DFT results

r²SCAN predicts that Ti4RuAu (space group No. 123) (+2.4% strain applied along the [001] axis) has a V/N of 16.3 Å³ per atom.